First-principles data

Task: estimate the rev-vdW-DF2 result for CH3OH adsorbed on Ru(0001) precovered with 0.6 cymene per nm² (1.59 nm² cell, cymene: p-cymene) (remark: this method missed its lab check on clean surfaces; the clean surface's cell may differ in width).
Answer: weakening of adsorption relative to the clean surface (positive if weaker) 0.08 eV